With HSE, we obtain for missing O atom near the interface of an Al₂O₃ film on Al₀.₂₅Ga₀.₇₅N(0001) (2.7 Å into amorphous Al₂O₃ from interface 1 (Ga face, (0001), of Al₀.₂₅Ga₀.₇₅N), site bonded to 4 Al) (remark: one site in one model; one charge is only metastable; not converged with the cell's size; a lower structure may be missing; this method missed its lab check; includes rebonding) a vertical trap level above E_V of Al₀.₂₅Ga₀.₇₅N, charge state +1 → +2 of 1.66 eV, an ionic relaxation energy in charge state +2 after a vertical transition from charge state +1 of 2.57 eV and a configuration-coordinate difference ΔQ between the +2 and +1 charge states of 5.1 amu^½ Å.

Calculations on an N vacancy near the Si₃N₄/Al₀.₂₅Ga₀.₇₅N interface, polar faces of Al₀.₂₅Ga₀.₇₅N (1.8 Å into amorphous Si₃N₄ from interface 2 (N face, (0001̄), of Al₀.₂₅Ga₀.₇₅N), site bonded to 3 Si) with HSE (remark: one site in one model; this method missed its lab check; includes rebonding) yield a vertical trap level above E_V of Al₀.₂₅Ga₀.₇₅N, charge state +2 → +1 of 3.39 eV, an ionic relaxation energy in charge state +1 after a vertical transition from charge state +2 of 1.47 eV, a vertical trap level above E_V of Al₀.₂₅Ga₀.₇₅N, charge state +1 → +2 of 0.62 eV, an ionic relaxation energy in charge state +2 after a vertical transition from charge state +1 of 1.30 eV and a configuration-coordinate difference ΔQ between the +2 and +1 charge states of 11.9 amu^½ Å.